interstitial hydrogen in amorphous indium germanium oxide (In:Ge = 5:1), 155-atom sample no. 4
functional: DFT-r2SCAN
remark: a learned potential made the glass; not checked against measurements
mean energy over all O sites, relative to the most stable form found (charge +1): 0.84 eV
standard deviation of the energy over all O sites (charge +1): 0.45 eV

interstitial hydrogen in amorphous tin zinc oxide (Sn:Zn = 1:1), 155-atom sample no. 3
functional: DFT-r2SCAN
remark: a learned potential made the glass; not checked against measurements
mean energy over all O sites, relative to the most stable form found (charge +1): 0.66 eV
standard deviation of the energy over all O sites (charge +1): 0.32 eV